First-principles data

| formula | space group | system | method | unpaired-electron count n_unp at a net charge of +3 | unpaired-electron count n_unp at a net charge of +2 | unpaired-electron count n_unp at a net charge of 0 |
|---|---|---|---|---|---|---|
| orthorhombic Sr2ZnP2 | Ibam | zinc antisite on the phosphorus site | r²SCAN+rVV10 with HSE06 band edges | 0.00 | 1 | 1 |